First-principles data

AlH3(NMe3) adsorbed on bare Cu(111), coverage 1.14 per nm², intact by rev-vdW-DF2 (remark: at best metastable, as a reacted form is lower in r2SCAN+rVV10) → shortest bond from adsorbate Al to surface Cu 2.50 Å